DFT results

- rutile titanium(IV) oxide (P42/mnm): DFT (PBE) E − E(P3121) -9.74 meV per atom
- fluorite-type SiO2 (Fm-3m): rev-vdW-DF2 E − E(P3121) 1117 meV per atom
- Te (Pm-3m): WC (remark: doubtful: it includes the strain energy of another functional's geometry) E − E(P3121) 25.47 meV per atom
- rutile-type BeF2 (P42/mnm): PET-OMat-S (machine-learned potential) E − E(P3121) 289.0 meV per atom
- AlNO4 (P3221): r2SCAN meta-GGA E − E(P3121) 0.00 meV per atom
- Se (Pm-3m): DFT-LDA (remark: doubtful: it includes the strain energy of another functional's geometry) E − E(P3121) 69.46 meV per atom
- BSbO4 (P6422): MACE-MPA-0 (machine-learned potential) E − E(P3121) 126.9 meV per atom
- rock-salt mercury(II) selenide: DFT (PBE) (remark: doubtful: it includes the strain energy of another functional's geometry) E − E(P3121) 2.56 meV per atom